Calculated properties

YAlCO (space group R$\bar{3}$m) / HSE06 / calculated VBM–CBM gap 1.42 eV
magnesium hexafluorotitanate (space group R$\bar{3}$) / QSGW / calculated VBM–CBM gap 11.24 eV
In$_4$SnTe$_7$ (space group Pc) / G0W0 with spin-orbit coupling / calculated VBM–CBM gap 1.86 eV
Ba$_2$GaGeN (space group P2$_1$/m) / HSE06 / calculated VBM–CBM gap 0.38 eV